RhAl/Zn0.67Mg0.33O/RhAl stack in short circuit ((0001)-oriented wurtzite film, Rh-terminated (001) electrodes), 8 cation layers, cation-ordered alloy with the minority species in zigzag chains, CsCl-structured RhAl strained into lattice match with the film, sharp-interface monodomain model; PBEsol with a finer k-mesh on r2SCAN+rVV10 geometries (remark: the same calculation in r2SCAN+rVV10 missed its lab check; the electrode is strained by up to 5.8%; a band edge may be pinned at the Fermi level; includes any change in the interface's bonding); change in the electron barrier on polarization switching (pointing away from the electrode minus toward it): -0.28 eV
gas-phase reaction Si(NMe2)3(Me-amd) → Si(NMe2)3 + Me-amd, Me-amd: N,N'-dimethylacetamidinato; a collision-limit estimate on CCSD(T)//PBE0-D3(BJ) (remark: not checked against measurements; the program warned about an electronic state); log10 of an upper bound on the high-pressure rate constant in s⁻¹ (200 °C): -24.1; log10 of an upper bound on the high-pressure rate constant in s⁻¹ (300 °C): -16.1; log10 of an upper bound on the high-pressure rate constant in s⁻¹ (400 °C): -10.5
first transition structure in the reaction where the H2PO4⁻ anion cleaves the Si–N bond of Si(NH2)(OH)2–NH2 (a molecular model of silicon nitride) in water, 3 further explicit waters, etchant at 1 mol/L, associative path; at this point: Si-O forms; ωB97M-V/SMD//B3LYP-D4; Si-N Wiberg bond order (bond to the leaving group): 0.50; intrinsic atomic orbital charge on the central Si: 1.83 e; intrinsic atomic orbital charge on the leaving N: -0.77 e; Si-O Wiberg bond order (forming bond): 0.16
interstitial C near the a-HfO2/a-InGaZn4O7 interface, depth 1.7 Å in amorphous InGaZn4O7 measured from interface 2, bonds to 3 O in the +4 charge state and to 2 O and 1 Zn in the +2 state; r2SCAN meta-GGA (remark: one site in one model; shallow levels aren't counted); stable charge across the gap of amorphous InGaZn4O7: 4 e
Si–N bond cleavage by aqueous H2PO4⁻ in the silicon nitride cluster model Si(NH2)2(OH)-NH2, 3 extra explicit H2O, [etchant] = 1 M, associative alternative to the lowest pathway found; PBE0-D3(BJ)/SMD//B3LYP-D4 (remark: this method missed its lab check; ωB97M-V's Si-N barriers are far below those from measured etch rates); Gibbs energy barrier at 25 °C (largest rise from the reactants or any minimum reached first): 36.3 kJ/mol
non-crystalline In-Zn oxide of metal composition In:Zn = 1:1, In atom (neighbours O at 2.08, 2.11, 2.27, 2.28, 2.28 and 2.39 Å; nearest metal Zn at 3.12 Å; 3.11 Å from the defect) at interstitial H (charge +1; as a hydroxyl; nearest metals Zn at 2.5 Å, In at 2.6 Å, In at 2.6 Å, In at 2.7 Å and In at 3.1 Å); HSE06 on r2SCAN geometries (remark: such values missed their lab check, which had only other elements; a learned potential made the glass; includes a lasting rearrangement of the glass; the sign means little, as η is near 1); quadrupole coupling C_Q of ¹¹⁵In: -314 MHz; field-gradient asymmetry η: 0.98
nickel monosilicide (NiSi) in Pnma, zinc atoms randomly occupying silicon lattice sites, concentration 24% on the silicon sublattice, 12.0 per 100 sites overall; GGA-PBEsol (remark: a cell changed shape, which a film might not allow); density: 6.66 g/cm³; volume change from the perfect crystal with as many sites (uncertain by 0.5 points or more): 0.9 %
the aqueous oxidation of the Si-C bond of Si(OSiH3)(OH)2-CH3 (a cluster model of a low-k organosilicate) by H2O2, 3 further explicit waters, etchant at 1 mol/L, multistep oxidation; PBE0-D3(BJ)/SMD//B3LYP-D4 (remark: this method missed its lab check; the change with temperature is unreliable); log10 of the Eyring rate per bond in s⁻¹ (80 °C, 1 mol/L of etchant): -11.7